DFT results

[r2SCAN] Σ3 (110) twist grain boundary in Mo with C at interstitial site 2: per-defect segregation energy = -1.24 eV, specific grain-boundary energy = -0.238 J m-2, excess volume = 0.265 angstrom, RA = 0.8685 fΩ m²